DFT results

- bare Mo(110) versus amorphous Si₃N₄ with 4.3 NH₂ and 4.3 NH per nm², initial uptake of Mo(CO)6 after the inhibitor acetylacetone (enol) (100 Pa; a layer with a one-molecule gap in each cell wherever it stays), precursor pressure of 10 Pa: transition-state theory on r2SCAN+rVV10 (no better than guessing on published processes) (remark: this method missed its lab check on sticking probabilities; first steps on ideal surfaces, not a film's selectivity; one patch of a glass that a learned potential made; the slab has a lower form; this approach missed its lab check on selectivity; uptake on Mo(110) is rough) log10 of the uptake rate on Mo(110) over that on Si3N4 (150 °C) 11.8, log10 of the uptake rate on Mo(110) over that on Si3N4 (250 °C) 10.3, log10 of the uptake rate on Mo(110) over that on Si3N4 (350 °C) 9.1